DFT results

crystal & symmetry & system & functional & remark & result \\
\hline
BHF adsorbed on Ir(111) & - & - & rev-vdW-DF2 & - & shortest B-Ir distance (adsorbate B, surface Ir) 2.06 Å; intramolecular B–H bond length of the adsorbed species 1.21 Å; intramolecular B–F bond length of the adsorbed species 1.33 Å \\
dissociative electron capture by gaseous TiH₂F to give TiHF + H⁻ & - & - & PBE0-D3(BJ)//ωB97X-D3(BJ) & not checked against measurements & reaction threshold energy from thermochemistry at 0 K 1.96 eV \\
In-Ga-Zn oxide (amorphous, 4:2:3 metal atomic ratio) & - & nearest metal to an H on metal at an O vacancy holding one H (charge -1; with two electrons trapped on metals) & LAK ΔSCF on r²SCAN geometries & not checked against measurements; a learned potential made the glass; without the cell's charged background, about 0.2 eV higher per unit of positive charge; some sites may ionize in a larger cell; some sites include a lasting rearrangement of the glass; most sites are probably less stable than at charge +1 & mean Ga 2p core-level binding-energy shift over 5 Ga sites (relative to the Ga mean in the defect-free film) 0.12 eV; lowest Ga 2p chemical shift from the mean gallium binding energy in the defect-free film (5 sites where the atom is gallium) -0.07 eV; Ga 2p core-level binding energy shift relative to the Ga average in the defect-free film (maximum over 5 sites where the atom is Ga) 0.25 eV \\
asymmetric 61° intergranular boundary (1 1̄ 0 1)/(8 3̄ 5̄ 7̄) in Ru (hcp) & - & - & DFT-r2SCAN & - & excess volume per area, ΔV/A 0.29 Å; min. Ru-Ru interatomic distance, d_min 2.36 Å \\
amorphous InGaZnO4 & - & Zn atom (neighbours O at 2.01, 2.03, 2.06 and 2.09 Å; H at 1.90 Å; nearest metal Zn at 2.86 Å; 1.9 Å from the defect) at an O vacancy holding one H (charge +1; as H on metal; the missing O was bonded to 1 In, 2 Ga and 1 Zn; nearest metals Zn at 2.0 Å, Ga at 2.2 Å, In at 2.3 Å, Zn at 3.3 Å and Ga at 3.4 Å) & HSE06 ΔSCF on r²SCAN geometries & not checked against measurements; a learned potential made the glass; includes a lasting rearrangement of the glass; without the cell's charged background, about 0.2 eV higher per unit of positive charge & zinc 2p core-level binding energy minus its mean value in the film without defects -0.24 eV \\
gaseous MoCl3(NEt2) & - & name: trichloro(diethylamido)molybdenum & PBE0-D3(BJ)//ωB97X-D3(BJ) & not checked against measurements & vertical ionisation energy (VIE) 7.72 eV; adiabatic ionisation energy 7.32 eV; EA (vertical) 1.24 eV; adiabatic electron affinity 2.03 eV; VDE (anion) 2.94 eV \\
(101̄0) face of beta-Si₃N₄, initially unpassivated, after 2.3 N per square nanometer are each substituted with 3 Cl & - & 1.32 nm^2 surface supercell & RPBE//r²SCAN+rVV10 & a rebuilt layer, which a real surface needn't reach & vacuum level shift relative to the unmodified surface, referenced to the electrostatic potential deep in the slab 0.18 eV \\
the aqueous cleavage of the Si-N bond of Si(NHSiH3)(NH2)2-NHSiH3 (a cluster model of silicon nitride) by water & - & 3 further explicit waters, in pure water, associative path & LC-ωPBE-D3(BJ)/SMD//B3LYP-D4 & this method missed its lab check; in ωB97M-V/SMD it lies below a neighboring minimum, so is no barrier from that side & ΔG(TS3, H transfer) vs. separated reactants at 25 °C 25.9 kJ/mol; G(TS4) − G(separated reactants) for Si-N cleavage at 25 °C 10.9 kJ/mol \\
surface reaction RhF₆_ads → RhF₅_ads + F_ads on single-crystal Rh(111) & - & - & optB88-vdW//rev-vdW-DF2 & the same calculation in rev-vdW-DF2 missed its lab check & transition-state energy relative to the adsorbed reactant 0.30 eV; transition-state energy relative to the gas-phase reactant -4.01 eV \\
In-Ga-Zn oxide (amorphous, 2:1:1 metal atomic ratio) & - & O atom (bonded to 4 In at 2.10 to 2.33 Å), sample 3, generated by quenching, no defect introduced & r²SCAN with semicore states & such values missed their lab check; a learned potential made the glass & oxygen-17 quadrupolar coupling C_Q 2.42 MHz \\
interstitial H near the interface of nitrided SiO2 on 4H-SiC(11-20) & - & 1.5 Å into the 4H-SiC from interface 2, bonded to 1 N at charge +1, bonded to 2 Si at charge -1 & HISS & one site in one model; its depth differs with its charge; the same calculation in HSE06 missed its lab check & trap energy ET − EV for the +1/-1 transition, with EV of 4H-SiC 2.43 eV \\
a-TiO₂ with an OH site density of 4.1 sites/nm² & - & reaction HfCp(NMe2)3 → Hf(C5H5)(NMe2)2* + NMe2* (HfCp(NMe2)3 = (cyclopentadienyl)tris(dimethylamido)hafnium), simulation cell cross-section 1.46 nm² & r²SCAN+rVV10 & this method missed its lab check on barriers; a higher saddle may lie on the way; one patch of a glass that a learned potential made; the adsorbed molecule has a nearly broken bond & barrier height measured from the adsorbed state 0.16 eV \\
Sn adatom on free-standing monolayer h-BN & - & - & dielectric-dependent range-separated hybrid r²SCAN & - & charge state with the lowest formation energy at midgap EF 0.00 e; maximum stable defect charge q_max 1 e; minimum stable defect charge q_min -1 e \\
antipolar orthorhombic Pbca ZrO₂ with a silicon cation fraction of 6.25% & - & epitaxially strained to the (111) plane of the polar phase at -2% biaxial strain, in its own lowest-energy orientation, single Zr₃₀Si₂O₆₄ SQS & DFT (LDA) & not checked against measurements & computed E_gap (counting any defect levels) 3.5 eV \\
alpha-Al₂O₃ & - & V_O–La_Al, charge 0, atom: O with 3 Al at 1.83 to 1.92 Å and 1 La at 2.58 Å, 2.6 Å from the defect & HSE06 ΔSCF on r²SCAN geometries & such values missed their lab check & O 1s XPS chemical shift relative to the defect-free host -0.67 eV \\
Ti₂AlC MAX phase & - & geometry optimized at the r²SCAN level & HSE06 + Boltzmann transport with a constant mean free path & the same calculation in r2SCAN missed its lab check; so anisotropic that a polycrystal's value can lie far from the mean & weak-field ordinary Hall coefficient at 295 K with the magnetic field along the a axis -3.25 ×10⁻¹⁰ m³/C; low-field ordinary Hall coefficient RH at 295 K for B ∥ c 2.17 ×10⁻¹⁰ m³/C; low-field ordinary Hall constant at 295 K, averaged over field directions (positive if hole-like) -1.44 ×10⁻¹⁰ m³/C \\
beta-Ga₂O₃ & - & Hᵢ–C_O, charge +1, at a 3-fold site of O, C1 symmetry, local vibrational mode: the 4th highest of 4 & DFT-r2SCAN & its lab check passed, but had no case like this; may lie within the host's longitudinal optical band & harmonic wavenumber 835 cm-1 \\
hexagonal La₂O₃ & - & Zn_La center, overall spin moment 3 μB when the defect charge is +2, 2 μB when it is +1 & DFT-HSE06 & the same atoms are lower as another defect; the spin is unsure; the host also self-traps holes; from an extrapolated curve; such barriers missed their lab check, and real ones can be far lower & classical hole trapping barrier from configuration-coordinate potential energy curves, defect charge +1 before capture 0.05 eV; Eb (Marcus), hole capture, q = +1 0.06 eV \\
Pd5CdSe & P4/mmm & r2SCAN structure & r²SCAN + Boltzmann transport with a constant mean free path & this method missed its lab check; the bands' parts of the mean Hall coefficient nearly cancel, so unequal scattering could change even its sign & apparent charge-carrier density from the modulus of the mean Hall constant at 295 K 5.96 ×10²² cm⁻³; μ_Hall/ℓ (T = 295 K, MFP ℓ in nm) 0.430 cm² V⁻¹ s⁻¹ \\
GaP & - & Hᵢ center, charge +1, atom: Ga with 1 H at 1.89 Å and 3 P at 2.30 Å, 1.9 Å from the defect & r²SCAN ΔSCF & such values missed their lab check, which had only other elements & Ga 2p XPS chemical shift relative to the defect-free host 0.95 eV; Ga 2p BE shift due to initial-state effects, relative to the perfect lattice 0.98 eV; final-state contribution to the Ga 2p core-level shift relative to the perfect crystal -0.03 eV \\
a-InZnO (In:Zn = 5:1) & - & O atom (bonded to 3 In; 2.91 Å from the defect) at an O vacancy holding one H (charge +1; as H on metal; the missing O was bonded to 4 In; nearest metals In at 2.2 Å, In at 2.3 Å, In at 2.5 Å, In at 2.7 Å and Zn at 2.9 Å) & LAK on r²SCAN geometries & such values missed their lab check; a learned potential made the glass & oxygen-17 quadrupolar coupling C_Q 5.62 MHz \\
cubic BP & - & Sb_B center, charge state +1, 1 unpaired electron & r²SCAN + T-matrix & not checked against measurements; leaves out scattering by the defect's spin or reorientation & ν_res for phonon scattering 2.9 THz \\
reaction CpH* → (Cp)* + H* on Al-terminated γ-TiAl(110) & - & - & RPBE//rev-vdW-DF2 & the reactant is unbound in this method, so this means little & transition-state energy relative to the adsorbed reactant 0.74 eV \\
hydroxylated α-cristobalite SiO₂(101) with 4.9 single silanols per nm² & - & reaction O-H* + SiMe3(NC4H8) → O-SiMe3* + pyrrolidine (first ligand exchange), periodic surface cell, 1.63 nm² & r²SCAN+rVV10 & - & Si-O bond length of the newly formed bond in the product 1.66 Å \\